[r2SCAN+rVV10] α-cristobalite SiO2(101) with 4.9 single silanols per nm², loss peak (mostly the O-H stretch of OH bonded to Si) in the infrared difference spectrum (after less before, reacting groups only, field normal to the surface, 20 cm-1 line width) of the step O-SiMe3* + Si2Cl6 → O-Si(SiCl3)Cl2* + SiMe3Cl (earlier: SiMe3(NMe2) binds at O-H and loses NMe2 as HNMe2; SiCl3 = trichlorosilyl), 1.6 nm² cell (remark: not checked against measurements; the product may have lower forms): infrared intensity lost (per cell, as that of one line of the same height) = 26 km/mol